Simulation summary

Task: estimate the transition-state theory on r2SCAN+rVV10 result for the reaction OH* + PhPO3H2 → C6H6O3P* + H2O (PhPO3H2 = phenylphosphonic acid) on model SiOCH: methylated a-SiO2, 2.8 Si-CH3 nm⁻², 1.4 OH nm⁻² (cell footprint 1.45 nm², gas pressure set to 10 Pa) (remark: this method missed its lab check on sticking probabilities; one patch of a glass that a learned potential made; the slab may have a lower form).
Answer: Arrhenius activation energy of the reaction from the adsorbed state (250 °C) 1.86 eV, log10 of the prefactor of the reaction from the adsorbed state in s⁻¹ (250 °C) 13.2, log10 of the rate constant of the reaction from the adsorbed state in s⁻¹ (250 °C) -4.8 and log10 of the reaction probability per collision (250 °C) -11.1

Q: What does transition-state theory on HSE06-D3(BJ)//r2SCAN+rVV10 give for the reaction [CO2]H* + RuO4 → [CO2]ORuO2(OH)* at a full inhibitor layer of HCOOH (bound by HCOOH + NH2* → CHO2* + NH3; 4.3 per nm²), less one molecule per cell, on a-Si3N4 surface bearing 4.3 NH2 groups and 4.3 NH groups per nm² (cell footprint 1.16 nm², gas pressure set to 10 Pa) (remark: not checked against measurements; its edge-sharing tetrahedra may be unusually reactive; one patch of a glass that a learned potential made; the slab has a lower form; with estimated vibrations)?
A: The Arrhenius activation energy of the reaction from the adsorbed state (250 °C) is 0.63 eV, the log10 of the rate constant of the reaction from the adsorbed state in s⁻¹ (250 °C) is 5.8, the log10 of the reverse rate constant in s⁻¹ (250 °C) is -16.1 and the log10 of the reaction probability per collision (250 °C) is -4.8.

Q: What does transition-state theory on optB88-vdW//r2SCAN+rVV10 give for the reaction Ru(EtCp)2 → C14H17Ru* + H* (by C-H scission; Ru(EtCp)2 = bis(ethylcyclopentadienyl)ruthenium) at a full inhibitor layer of 2,2,6,6-tetramethyl-3,5-heptanedione (enol) (bound by Hthd → C11H19O2* + ½ H2; 1.9 per nm²) on Ru(0001) (clean surface) (cell footprint 1.57 nm², gas pressure set to 10 Pa) (remark: not checked against measurements; an unconfirmed saddle; with estimated vibrations)?
A: The Arrhenius activation energy of the reaction from the adsorbed state (250 °C) is 1.50 eV, the log10 of the rate constant of the reaction from the adsorbed state in s⁻¹ (250 °C) is -1.7, the log10 of the reverse rate constant in s⁻¹ (250 °C) is 12.9 and the log10 of the reaction probability per collision (250 °C) is -13.4.